DFT results

| formula | space group | case | theory | remark | result |
|---|---|---|---|---|---|
| monoclinic Ga2O3 | - | vacant Ga site neighboring S at the O position, mean bond lengths 1.84 Å to the 4 O neighbours of the Ga site and 1.87 Å to the 3 Ga neighbours of the O site, net magnetization 0 μB at charge +1 and 1 μB at charge 0 | r²SCAN | one charge is never the lowest (negative U); the same atoms are lower as another defect; it has rearranged away from the named sites; such energies were too low in their lab check | vertical defect-to-conduction-band transition energy, initial charge 0 2.56 eV |
| a-In-Zn-O (cation ratio In:Zn = 2:1) | - | In atom (bonded to 5 O; to 6 O without the defect; 2.45 Å from the defect) at an O vacancy (charge 0; the missing O was bonded to 3 In and 1 Zn; nearest metals In at 2.0 Å, In at 2.1 Å, In at 2.5 Å, Zn at 2.8 Å and In at 3.0 Å) | r²SCAN | such values missed their lab check, which had only other elements; a learned potential made the glass; it may ionize in a larger cell | C_Q(¹¹⁵In) 164 MHz; η (EFG) 0.67 |
| the reaction Hf(NH3)CpCl3* → Hf(NH2)CpCl3* + H* on Hf/N-terminated HfN(100) | - | - | r2SCAN+rVV10//rev-vdW-DF2 | the same calculation in rev-vdW-DF2 missed its lab check; an adsorbate's ring lies on the surface, and has nearly left its metal; the barrier may be far too high, as the path may not begin at the reactant's lowest pose | reaction barrier measured from the adsorbed reactant 2.02 eV |
| bare tetragonal SrTiO3(001), SrO-ended | - | ordered monolayer of the sulfonic acid C12H26O3S (R-SO3H → RSO3* + H*, R = dodecyl, H* on a surface anion), coverage 2.2 molecules nm⁻², 2 per surface cell | BEEF-vdW on rev-vdW-DF2 geometries | this kind of calculation missed its lab check; such changes were mostly too negative | WF shift vs. uncoated substrate (flat-band vacuum-level step) 0.96 eV |
| a-Ga-Zn-O (cation ratio Ga:Zn = 1:1) | - | O atom (neighbours Ga at 1.85 Å (which has 4 O), Zn at 1.98 Å (4 O), Zn at 2.00 Å (3 O), Zn at 2.27 Å (5 O); 5.92 Å from the defect) at an O vacancy holding one H (charge 0; as H on metal; the missing O was bonded to 2 Ga and 1 Zn; nearest metals Ga at 1.9 Å, Ga at 2.0 Å, Zn at 3.4 Å, Ga at 3.7 Å and Ga at 3.7 Å) | HSE06 on r2SCAN geometries | a learned potential made the glass; this form is never the stable one in HSE06 | local s spin magnetization inside the PAW sphere 0.006 electrons; p spin population ρp inside the atom's PAW sphere 0.039 electrons |
| excess oxygen atom in a-Ni50Ta50 | - | in one cell, at the highest saddle of the easiest endless path, with nearby atoms Ni 1.88, Ta 2.05, Ta 2.07, Ta 2.15, Ta 2.59 Å away | r²SCAN | a learned potential made the glass | Bader effective charge of O -1.25 e; approximate partial volume of O 7.2 Å^3; largest displacement magnitude among host atoms (on Ni) 0.63 Å |
| bare Mo(110) | - | surface Mo atom (bonded to 10 Mo, and to O of the adsorbate; 0.1 Å above the adsorbate-free surface's top heavy atom) beside intact adsorbed SiMe3(OH), coverage 0.89 per nm² | RPBE ΔSCF on r2SCAN+rVV10 geometries | its lab check passed, but had no case like this | EB(Mo 3d5/2) (EF = 0, calibrated to one experimental line) 227.89 eV; EB(Mo 3d5/2) − EB(substrate Mo 3d5/2) -0.01 eV |
| atomic C adsorbed on Ir(111) precovered with 5.8 N per nm² | - | 1.03 nm² cell | rev-vdW-DF2 | this method missed its lab check on clean surfaces | energy of formation from CH4(g) and H2(g) 2.46 eV; adsorption energy penalty vs. the clean surface (positive = weaker binding) 1.08 eV |
| outward diffusion of B at the Si/Ti-terminated C54-TiSi2(131) surface | - | axes a < b < c, 1.4 B atoms/nm², from its most stable site up to 2.15 Å deep to that on the surface | rev-vdW-DF2 + harmonic transition-state theory | not checked against measurements; the saddle leads to a state with a displaced host atom | log10 of the rate coefficient in 1/s at 200 °C 5.7; log10 of the rate coefficient in 1/s at 300 °C 6.9; log10 of the rate coefficient in 1/s at 400 °C 7.9 |
| monoclinic ZrO2 | - | Mo at the Zr position, charge +1, spin 1/2, about C1 symmetry, nucleus: O with 3 Zr at 2.17 to 2.29 Å, 1 Mo at 2.19 Å and 1 O at 2.43 Å, 2.19 Å from the atom with the most spin | r2SCAN on HSE06 geometries | - | ¹⁷O quadrupole coupling constant -1.96 MHz; net unpaired spin inside the atomic Voronoi polyhedron 0.009 electrons |
| interstitial H in amorphous InGaZnO4 of low density (4.75 g/cm³) | - | mean over samples, Fermi level at the conduction band minimum, against ½H2 | DD-PBE0 | a learned potential made the glass; the activation energy is too high, to judge by measurements | ΔEf(min) + ΔEm(long-range) for charge state +1 1.12 eV |
| vacant O site near the boundary between a nitrided SiO2 film and the polar faces of the 4H polytype of SiC | - | 0.6 Å into the amorphous SiO2 from interface 2, the C face, (000-1), of 4H-SiC against nitrided SiO2, total charge 0, reaction: Si-C + H2 → Si-H + H-C | r²SCAN | one path at one site in one model; may include a change elsewhere in the stack; not checked against measurements | ETS − E(site⁰) − E(H2, gas) 2.39 eV; ΔEFS vs. neutral site + H2(g) 0.00 eV |
| Li+Ga co-substituted rocksalt ZnO (cation-site fractions: 25% Li, 25% Ga) | - | fully relaxed Zn24Li12Ga12O48 supercell, one special quasi-random structure | r2SCAN+rVV10 | - | effective coordination of Zn atoms 5.8; mean Zn bond length 2.104 Å; effective coordination of Ga atoms 5.7; mean Ga bond length 1.995 Å; effective coordination of Li atoms 5.7; mean Li bond length 2.134 Å |
| CaMgSi2O6 with an amorphous structure | - | reaction Ca-O + H2 → Ca-H + H-O of one molecule with one Ca-O bond, for one 2.31 Å bond chosen for a low-energy transition state, attacked Ca bonded to 6 O, leaving O bonded to 1 Si and 2 Ca at 108° and 132° to that bond | PBE0-D3(BJ) on r2SCAN+rVV10 geometries | not checked against measurements; a learned potential made the glass; the search is unsure in glasses with a metal | energy of the pre-reaction complex relative to the gas-phase molecule and the bare glass -0.07 eV |
| elementary step SiHF* → SiF* + H* on the Si-terminated (210) surface of HfSi (cell with b < c < a) | - | - | optB88-vdW//rev-vdW-DF2 | not checked against measurements | reaction energy with each species adsorbed separately 0.31 eV |
| amorphous In-Ga-Zn oxide (In:Ga:Zn = 4:1:1) | - | O atom (bonded to 1 In, 1 Ga and 1 Zn; 3.03 Å from the defect) at an O vacancy holding one H (charge -1; as H on metal; the missing O was bonded to 2 In, 1 Ga and 1 Zn; nearest metals Zn at 2.0 Å, In at 2.2 Å, In at 2.3 Å, Ga at 2.5 Å and Ga at 3.3 Å) | LAK on r2SCAN geometries | such values missed their lab check; a learned potential made the glass; it may ionize in a larger cell; metals trap two of the electrons, and in HSE06 such forms are almost never as stable as charge +1 | nuclear quadrupole coupling constant C_Q of ¹⁷O 4.26 MHz |
| gaseous CuTi2(OiPr)9Cl | - | from the crystal with space group P-1, 2 formula units per primitive cell | r2SCAN on an unrelaxed geometry taken from a crystal | - | S = 3/2 state energy relative to S = 1/2 311 kJ/mol |
| Bi3SbTe6 | #166 | interstitial As atom, atomically ordered alloy | DD-RSH-CAM | a lower state may be missing; a further charge may be stable; this method missed its lab check | highest stable defect charge state 3 e; lowest stable defect charge state -1 e |
| LaAlO3 with an amorphous structure | - | reaction La-O + H2 → La-H + H-O of one molecule with one La-O bond, at one 2.79 Å bond chosen for a low-lying TS, where the attacked La has 6 O neighbors and the leaving O has 4 La, at 87°, 127° and 130° to the bond | PBE0-D3(BJ) on r2SCAN+rVV10 geometries | the same calculation in r2SCAN+rVV10 missed its lab check on reaction energies; a learned potential made the glass; other bonds change too; the search is unsure in glasses with a metal; the attacked bond doesn't fully break | reaction energy ΔE referenced to the isolated molecule and the bare glass, negative if favorable -0.19 eV |
| amorphous In-Ga-Zn-O (In:Ga:Zn = 2:1:3) | - | Ga atom (bonded to 4 O; 3.91 Å from the defect) at interstitial H (charge -1; as H on metal; nearest metals Ga at 1.6 Å, In at 2.1 Å, In at 2.9 Å, Zn at 3.4 Å and Ga at 3.7 Å) | HSE06 on r2SCAN geometries | such values missed their lab check; a learned potential made the glass; usually not the lowest form at this charge; includes a lasting rearrangement of the glass; the sign means little, as η is near 1 | quadrupole interaction constant C_Q of the ⁷¹Ga nucleus 20.1 MHz |
| BN | F-43m | Mg on B's site next to a vacancy of B, charge -1, spin 1/2, about C1 symmetry, nucleus: Mg with 4 N at 1.86 to 1.97 Å, part of the defect, 2.81 Å from the atom with the most spin | DD-PBE0 on HSE06 geometries | the ground state is unsure; the isotropic part lacks core polarization | isotropic part of the ²⁵Mg hyperfine tensor 0.04 MHz; ²⁵Mg axial hyperfine parameter b (A∥ = a + 2b) -0.12 MHz |
| ZrSiO4 | #141 | interstitial H atom neighboring an interstitial H atom, charge -1, spin 1/2, about C1 symmetry, nucleus: Zr with 8 O at 2.19 to 2.33 Å and 1 H at 2.31 Å, with the most spin | r2SCAN on HSE06 geometries | not checked against measurements; this charge is never the stable one | e²qQ/h (⁹¹Zr) -40.6 MHz |
| bare Ru(0001) | - | band of the symmetric Si-C stretch of CH3 bonded to Ru and Si (one mode per cell) at the reacting site before the step SiMe3* → SiMe2* + Me* (earlier: SiMe3(NMe2) dissociates at its bond to NMe2), 1.0 nm² cell | rev-vdW-DF2 | - | average length of the bonds undergoing the stretching vibration 1.937 Å |
| Cu2O | Pn-3m | Cl on O's site next to interstitial H, charge -2, C1 symmetry, atom: the defect's H, with 4 Cu as neighbours | r²SCAN | the structure may be metastable in r2SCAN | maximum eigenvalue of the atom's 3×3 on-site Hessian block (all other atoms frozen) 9.56 eV/Å²; middle eigenvalue of the on-site force-constant matrix with all other atoms held fixed 4.86 eV/Å²; minimum principal value of the onsite force-constant tensor Φii (all other atoms clamped) 3.07 eV/Å²; decrease in harmonic zero-point energy on replacing hydrogen with deuterium 66 meV |
| Ru2Al3 | #139 | unsupported 0.44-nm-thick nanosheet with (110) faces, made, 2-atomic-layer-thick film | PBEsol + non-self-consistent spin-orbit coupling on rescaled r2SCAN geometries | functionals differ widely on its moments | Fermi-level DOS per atom 0.804 states/(eV atom) |
| a-Ga-Zn-O (cation ratio Ga:Zn = 2:1) | - | Zn atom (bonded to 4 O; 3.67 Å from the defect) at an O vacancy holding one H (charge -1; as H on metal; the missing O was bonded to 3 Ga; nearest metals Ga at 1.2 Å, Ga at 1.8 Å, Ga at 2.8 Å, Ga at 2.9 Å and Zn at 3.5 Å) | HSE06 on r2SCAN geometries | such values missed their lab check; a learned potential made the glass; metals trap two of the electrons | zinc-67 quadrupolar coupling C_Q 32.4 MHz |
| rutile SnO2 | - | interstitial O, total spin moment of 1 μB in the +1 charge state and 0 μB in the 0 charge state | r²SCAN | one charge would lose its carrier to a band; such energies were too low in their lab check | classical (Franck-Condon) emission energy for radiative electron capture at charge +1 0.31 eV; Franck-Condon photoionization energy for hole release from charge +1 1.47 eV |
| rhombohedral YOF | #166 | Ni at the Y position | HSE | - | shortest Ni–O bond length, q = -1 1.98 Å; displacement of Ni from the lattice site in charge state -1 0.50 Å; shortest Ni–O bond length, q = -2 1.99 Å; displacement of Ni from the lattice site in charge state -2 1.06 Å |
| the aqueous cleavage of the Al-As bond of Al(OH)2(H2O)-AsH2 (a cluster model of AlAs) by HF | - | 3 further explicit waters, etchant at 1 mol/L, a path on which the metal first binds the new group | r2SCAN-D4/SMD//B3LYP-D4 | this method missed its lab check; includes the metal's uptake of water; the metal may hold too few waters | reactant-complex free energy at 25 °C, referenced to the free reactants -21.7 kJ/mol; ΔG‡(TS1) relative to separated reactants (Al–F formation + 2 H transfers, 25 °C) 7.7 kJ/mol; Gibbs free energy at 25 °C of intermediate Int1 (after the metal binds a new ligand other than water, before bond cleavage) referenced to the infinitely separated reactants -53.7 kJ/mol; G_rel of the 2nd TS (2 H transfers, T = 25 °C, zero at isolated reactants) -13.5 kJ/mol; Gibbs energy of the 2nd intermediate with respect to the infinitely separated reactants at 25 °C (bond retained, new group other than water coordinated to the metal) -65.7 kJ/mol; relative Gibbs energy of TS3 (Al-As scission, 25 °C, separated reactants = 0) -63.2 kJ/mol |
| ZnF2(110) facet | - | reaction Zn(OH)* + F* → Zn vacancy + ZnF(OH)(g) at a top Zn atom (originally bonded to 5 F), 1.65 nm² surface cell | rev-vdW-DF2//r2SCAN+rVV10 | not checked against measurements | energy change on desorption of the etch product 3.38 eV |
| 4H-SiC | - | Si antisite on the C site neighboring O at the C position, 4H polytype, charge +1, spin 1/2, on the hexagonal site of C and the quasi-cubic site of C, about Cs symmetry, nucleus: Si with 4 Si at 2.15 to 2.20 Å, part of the defect, 3.12 Å from the atom with the most spin | HSE | this charge is never the stable one; the isotropic part lacks core polarization | isotropic HFCC of ²⁹Si 3.84 MHz; ²⁹Si anisotropic HFCC A_aniso (A∥ = A_iso + 2A_aniso) -0.51 MHz |
| hydroxylated (111)-oriented slab of bixbyite Y2O3 with 3.1 bridged OH groups per nm² | - | O atom (in ClMoO2; bonded to Mo) of reacted MoO2Cl2 (split into ClMoO2 (on O and Y) and Cl (on Y)), adsorbate coverage of 0.52 per nm² | r2SCAN on r2SCAN+rVV10 geometries | other products may be lower | ground-state Bader charge of O -0.81 e; q_Bader(O) with the core hole (hole charge included) -0.54 e; increase in the adsorbate's Bader electron population with the core hole (an overestimate of the charge transfer) 0.44 |